Calculated properties

ZrSnS2Se2 (Cm) by r2SCAN+D3(BJ) → density of states within about 0.4 eV of the Fermi energy 0.149 states/eV per atom
ZrPdGa (#194) by DFT (r2SCAN) → density of states within about 0.4 eV of the Fermi energy 0.532 states/eV per atom, modulus of rigidity (Hill average) 50.98 GPa, E_Hill 136.3 GPa, elastic stiffness coefficient c11 260.1 GPa, elastic stiffness coefficient c12 106.1 GPa, elastic stiffness coefficient c13 103.8 GPa
Cu10InPb (#47) by DFT-PBEsol → density of states within about 0.4 eV of the Fermi energy 0.282 states/eV per atom
Nb5Cu (#65) by DFT (r2SCAN) → density of states within about 0.4 eV of the Fermi energy 0.992 states/eV per atom
Cr3Si-type V3Pt by GAM → density of states within about 0.4 eV of the Fermi energy 1.327 states/eV per atom
VSi2 (I4/mmm) by DFT-PBEsol → density of states within about 0.4 eV of the Fermi energy 0.423 states/eV per atom
CaNiPdGeSi (Pma2), 2 + 2 superlattice by HISS → density of states within about 0.4 eV of the Fermi energy 0.324 states/eV per atom
Zr8Rh2FeNi (#90), 2 + 2 superlattice by DFT-PBEsol → density of states within about 0.4 eV of the Fermi energy 1.231 states/eV per atom
Ba2ScBiN6 (#123), 2 + 2 superlattice by HISS (remark: doubtful: the cells may be in different spin or electronic states, so their differences needn't come from the stated change) → density of states within about 0.4 eV of the Fermi energy 0.576 states/eV per atom
Fe2ZnSi (#123) by MS1 → density of states within about 0.4 eV of the Fermi energy 0.783 states/eV per atom, spin polarisation in the vicinity of the Fermi level -54.57 %, maximum local spin moment 0.555 Bohr magnetons
Y5P (#166) by DFT (r2SCAN) → density of states within about 0.4 eV of the Fermi energy 1.226 states/eV per atom
Cd2TeSSe4 (#12), 1 + 1 superlattice by v2-sregTM → density of states within about 0.4 eV of the Fermi energy 0.162 states/eV per atom
VTe2 (P-3m1) by r2SCAN+rVV10 → density of states within about 0.4 eV of the Fermi energy 0.707 states/eV per atom, spin polarisation in the vicinity of the Fermi level 71.98 %, maximum local spin moment 1.641 Bohr magnetons, orbital magnetic moment of the most magnetic element -0.051 Bohr magnetons
Pt2Mo-type VNi2 by DFT (LDA) → density of states within about 0.4 eV of the Fermi energy 0.872 states/eV per atom
Mg2PdAl (#194) by DFT (r2SCAN) → density of states within about 0.4 eV of the Fermi energy 0.299 states/eV per atom
NiSnBi2 (P3m1) by rSCAN → density of states within about 0.4 eV of the Fermi energy 0.597 states/eV per atom
Mn2Co2SiGe (#164), 2 + 2 superlattice by DFT-PBEsol → density of states within about 0.4 eV of the Fermi energy 0.798 states/eV per atom, spin polarisation in the vicinity of the Fermi level -15.02 %, maximum local spin moment 2.412 Bohr magnetons, magnetocrystalline anisotropy per atom (positive favours an easy axis over an easy plane) -0.026 meV per atom, magneto-crystalline anisotropy energy (MAE) per volume (positive values favour an easy axis) -0.373 MJ/m³, orbital magnetic moment of the most magnetic element 0.013 Bohr magnetons
LaCoInGaBi (#47), 1 + 1 superlattice by DFT-PBEsol → density of states within about 0.4 eV of the Fermi energy 0.608 states/eV per atom, modulus of rigidity (Hill average) 33.04 GPa, E_Hill 86.22 GPa, highest Gamma-point phonon wavenumber of the calculated cell 329.7 cm⁻¹, ν (Hill average) 0.305, polycrystalline P-wave velocity 3.736 km/s
Ru2CoNi2Al3 (#160) by hybrid DFT (HSE06) → density of states within about 0.4 eV of the Fermi energy 0.333 states/eV per atom, spin polarisation in the vicinity of the Fermi level -24.47 %, maximum local spin moment 2.290 Bohr magnetons
TaMo3 (#225) by DFT-PBEsol → density of states within about 0.4 eV of the Fermi energy 0.499 states/eV per atom
BaCa2Zn2Cd2 (#166) by DFT (r2SCAN) → density of states within about 0.4 eV of the Fermi energy 0.732 states/eV per atom
IrRhGe2 (#14), 2 + 2 superlattice by hybrid DFT (HSE06) → density of states within about 0.4 eV of the Fermi energy 0.374 states/eV per atom
BaSrNi2Zn2Si4 (C222) by DFT (r2SCAN) → density of states within about 0.4 eV of the Fermi energy 0.474 states/eV per atom
NbRuO4 (Pmn21), 2 + 2 superlattice by DFT (r2SCAN) → density of states within about 0.4 eV of the Fermi energy 0.377 states/eV per atom
Ta2Ti2WRu3 (#99), 2 + 2 superlattice by BLYP+SOC → density of states within about 0.4 eV of the Fermi energy 0.640 states/eV per atom
cubic perovskite CaNbO3 (#221) by DFT-PBEsol → density of states within about 0.4 eV of the Fermi energy 0.238 states/eV per atom, modulus of rigidity (Hill average) 69.82 GPa, E_Hill 186.9 GPa, elastic stiffness coefficient c11 400.6 GPa, elastic stiffness coefficient c12 88.32 GPa, elastic stiffness coefficient c44 37.93 GPa
Hf4RuRh3 (Amm2) by r2SCAN+D3(BJ) → density of states within about 0.4 eV of the Fermi energy 0.402 states/eV per atom
Co3Ni (#123) by DFT (r2SCAN) → density of states within about 0.4 eV of the Fermi energy 0.867 states/eV per atom, spin polarisation in the vicinity of the Fermi level -70.93 %, maximum local spin moment 1.963 Bohr magnetons
BaSrGa6Al2 (#99), 1 + 1 superlattice by SCAN → density of states within about 0.4 eV of the Fermi energy 0.268 states/eV per atom
Lu (P63/mmc) by WC → density of states within about 0.4 eV of the Fermi energy 1.535 states/eV per atom
Zr2Nb2AlGa (P4/nmm), 2 + 2 superlattice by DFT-PBEsol → density of states within about 0.4 eV of the Fermi energy 0.841 states/eV per atom
NiIrGe2 (Pmc21), 1 + 1 superlattice by LAK → density of states within about 0.4 eV of the Fermi energy 0.300 states/eV per atom